DFT-r2SCAN predicts that Y3TiB8 (space group P6/mmm) has an elastic modulus C33 of 352.4 GPa, an elastic modulus C44 of 174.0 GPa, a highest phonon frequency at q = 0 for the cell used in the calculation of 798.2 cm^-1, a ΔH_mix relative to YB2 (P6/mmm) and TiB2 (P6/mmm) of 71.71 meV atom⁻¹, a Poisson's ratio ν_H in the Hill approximation of 0.148 and a polycrystalline longitudinal elastic wave velocity v_l of 9.059 km s⁻¹.